Computed values

| crystal | case | functional | remark | log10 of the permeation coefficient in mol/(m·s·Pa) (low-pressure limit, 25 °C, median of 5 cells) | log10 of the permeation coefficient in mol/(m·s·Pa) (low-pressure limit, 200 °C, median of 5 cells) | log10 of the permeation coefficient in mol/(m·s·Pa) (low-pressure limit, 400 °C, median of 5 cells) | log10 of the permeation coefficient in mol/(m·s·Pa) (low-pressure limit, 900 °C, median of 5 cells) |
|---|---|---|---|---|---|---|---|
| amorphous-phase SiO2 | one triplet O2 molecule | transition-state theory on PBE0-D3(BJ) on r2SCAN+rVV10 geometries | not checked against measurements; a learned potential made the glass; the search can miss sites where the gas takes an electron or reacts; uncertain by an order of magnitude or more | -27.4 | -22.9 | -20.6 | -18.1 |